First-principles data

Sc2Se3 (scandium(III) selenide) [#70] by r²SCANh => calculated smallest direct band-gap energy Eg,dir 1.54 eV, calculated band gap including spin-orbit coupling 1.37 eV, theoretical density 4.48 g/cm^3; vs expt.: band gap = 2.13 eV, density = 4.55 g/cm³ (Sc2S3 type, orthorhombic, 298 K)
Cu2 O5 Si2 [#63] by DFT (r2SCAN) => theoretical density 3.09 g/cm^3, energy relative to competing phases 108 meV atom⁻¹, E_coh 5.56 eV per atom